First-principles data

At the r2SCAN+U level, EuHg3 in P63/mmc shows a Curie Weiss temperature of 41 K. Experiment gives EuHg3 (P63/mmc) a Curie-Weiss temperature of -69 K (MgCd3 type). According to r2SCAN meta-GGA, K$_3$Cu$_2$Cl$_6$ in Immm, No. 71 has a Curie Weiss temperature of -16 K and a magnon bandwidth of 193 meV. At the r2SCAN meta-GGA level, NbCoP in Pnma, No. 62 shows a Curie Weiss temperature of 379 K. At the r2SCAN meta-GGA level, Ba2MnCrO6 in C2/m shows a Curie Weiss temperature of -201 K. According to r2SCAN+U, EuZnH$_4$ in Pnma, No. 62 has a Curie Weiss temperature of 7.4 K. At the r2SCAN meta-GGA level, VCoRuIr in Pmmm, No. 47 shows a Curie Weiss temperature of 229 K. According to r2SCAN meta-GGA, CoZn$_3$ in P6$_3$/mmc, No. 194 (remark: With all its spins parallel, the crystal lies 67 meV per spin above this order in r2SCAN, which is far more than in the model. So its spins don't follow the model, and none of these values can be relied on) has a Curie Weiss temperature of 27 K. At the r2SCAN meta-GGA level, Sr$_2$YCu$_2$NiO$_7$ in Ima2, No. 46 shows a Curie Weiss temperature of -207 K.